Calculated properties

Formula; Case; Functional; Remark; Ge 3d5/2 core ionization energy (relative to the vacuum level of the surface with no adsorbate, calibrated using one experimental peak) [eV]; Ge 3d5/2 core-level shift with respect to the substrate line [eV]
dimerized Ge(100) (2×1) fully covered by OH/H pairs, one per dimer, with the OH groups in line along one side of the row; "surface Ge atom (bonded to 3 Ge, and to C of the adsorbate; 1.6 Å below the adsorbate-free surface's top heavy atom) beside reacted InMe3 (split into C2H6In (on O) and CH3 (on Ge)), at a coverage of 0.78/nm²"; PBEsol ΔSCF on r²SCAN+rVV10 geometries; "its lab check passed, but had no case like this; a 3p hole stands in for the 3d one; other products may be lower"; 34.01; 0.14